rhombohedral K$_2$H$_6$GeO$_6$ [R$\bar{3}$, No. 148] by MACE-MPA-0 (machine-learned potential) (remark: without LO-TO splitting) → top zone-centre optical mode 3435 cm-1
trigonal Ga$_5$AlN$_2$P$_4$ [P3m1, No. 156], (11$\bar{2}$0) biaxial strain, ε = +1.6% by PBEsol (remark: without LO-TO splitting) → top zone-centre optical mode 602 cm-1
tetragonal Zr$_2$Pt$_2$GaSb [I$\bar{4}$2d, No. 122] by PBEsol (remark: without LO-TO splitting) → top zone-centre optical mode 236 cm-1
La2IrTe [R-3m] by HSE03 (remark: without LO-TO splitting) → top zone-centre optical mode 152 cm-1
rhombohedral Cd$_4$SSe$_3$ [R3m, No. 160], (0001) biaxial strain, ε = -2% by HSE06 (remark: without LO-TO splitting) → top zone-centre optical mode 281 cm-1
cubic TiCu$_2$Ir [Fm$\bar{3}$m, No. 225] by LDA (remark: without LO-TO splitting) → top zone-centre optical mode 237 cm-1
monoclinic Ti$_4$Te$_3$Se [C2, No. 5] by r2SCAN (remark: without LO-TO splitting) → top zone-centre optical mode 271 cm-1
tetragonal Na$_2$SeO$_4$ (sodium selenate) [I$\bar{4}$2m, No. 121] by PBEsol (remark: without LO-TO splitting) → top zone-centre optical mode 844 cm-1
orthorhombic MgCrO$_4$ (magnesium chromate) [Cmcm, No. 63] by r2SCAN (remark: without LO-TO splitting) → top zone-centre optical mode 1034 cm-1
hexagonal BaGaBO$_3$F$_2$ [P6$_3$/m, No. 176] by r2SCAN (remark: without LO-TO splitting) → top zone-centre optical mode 1282 cm-1
hcp gold by r2SCAN (remark: without LO-TO splitting) → top zone-centre optical mode 134 cm-1
trigonal SrSn$_2$ [P$\bar{3}$m1, No. 164] by HSE06 (remark: without LO-TO splitting) → top zone-centre optical mode 165 cm-1